Simulation summary

Crystal & Space group & Case & experimental value & Method & Remark & ΔEf [eV/atom] \\
\hline
cubic Zr2MoRh & Fm-3m & - & - & GGA-PBEsol & - & -0.44 \\
monoclinic In6Bi2SbSe3 & C2/m & - & - & GGA-PBEsol & - & -0.21 \\
tetragonal TiNb2Mo3 & P4/mmm & - & - & r2SCAN+SOC & doubtful: it includes the strain energy of another functional's geometry & -0.09 \\
hexagonal Co2Al5 & P63/mmc & - & formation enthalpy -70 kcal/mol (hexagonal) & vdW-DF-C09 & doubtful: it includes the strain energy of another functional's geometry & -0.46 \\
tetragonal Mg8S6TeSe & I-42m & - & - & r2SCAN+rVV10 & - & -1.55 \\
monoclinic Sc5SiSe2S2 & C2/m & - & - & r²SCAN & - & -1.79 \\
trigonal SiBiTe3 & P-31m & sheet, 1-layer slab & - & r2SCAN+rVV10 & doubtful: it includes the strain energy of another functional's geometry & -0.15 \\
Te2Se & R3m & sheet, 1 layer & - & r2SCAN+D4 & - & 0.13 \\